Calculated properties

Compound & Case & Method & Remark & net Ni deposition per ALD cycle at 100 °C [atoms/nm²] & net Ni deposition per ALD cycle at 200 °C [atoms/nm²] & net Ni deposition per ALD cycle at 300 °C [atoms/nm²] & net Ni deposition per ALD cycle at 400 °C [atoms/nm²] \\
\hline
thermal (non-plasma) ALD of Ni on Ni(111), a Ni(EtCp)2 half-cycle followed by a CH3CH(CH3)OH half-cycle & doses: 10 Pa for 2 s then 100 Pa for 10 s, with 5 s purges & a mean-field microkinetic model on r²SCAN+rVV10//rev-vdW-DF2 (worse than guessing on published processes) & this model missed its lab check; the model has no sink for the precursor's carbon, so any that stays limits growth; no growth of Ni, with solid C favoured; that may be false, as this functional puts deposition too far uphill & 0.00 & 0.00 & 0.00 & 0.00 \\